| Crystal | Space group | Case | Functional | Result |
|---|---|---|---|---|
| GaInS4Zn | I-4, #82 | - | the RPA on the bulk modulus (on r2SCAN's orbitals) | B0 (RPA) 45.2 GPa |
| Ti3VSe6 | R-3 | - | r2SCAN with spin-orbit coupling, self-consistent | K (self-consistent r2SCAN+SOC) -0.15 MJ/m³; MAE per magnetic atom (r2SCAN, self-consistent) -0.050 meV |
| LiAu2Cd | I-4m2 | (110) surface | DFT-r2SCAN | surface energy 0.9 J/m^2 |
| CoTi4S8 | C2/m | - | DFT-r2SCAN | E_f -1.4 eV/atom |